Computed values

According to r2SCAN meta-GGA, Pt₅Ge₂ (platinum germanide) (P4/mmm) has a modulus of elasticity in shear of 68.1 GPa, a Young's modulus (Y) of 185 GPa, a Poisson's ratio ν of 0.36, a calculated density of 16.9 g/cm³, a B of 215 GPa and an AU of 0.70.
At the r²SCAN+rVV10 level, InSn3Se4 (P4/mmm) shows an interband ε2 at 0.5 eV of 9.5, an interband ε2 at 0.75 eV of 23, an interband ε2 at 1 eV of 26, an interband ε2 at 1.25 eV of 23, an interband ε2 at 1.5 eV of 26 and an interband ε2 at 2 eV of 27.
According to r²SCAN+rVV10, CsBaHgBr₅ (cesium barium mercury bromide) (C2/c) has an absolute value of the nuclear quadrupole coupling constant of barium of 63.1 MHz and a frequency of the uppermost Ba NQR line of 31.8 MHz.
According to r2SCAN meta-GGA, Ba₂AgZnSn₂ intermetallic (P-6m2) has an interband ε2 at 3 eV of 9.5 and an interband ε2 at 5 eV of 6.7.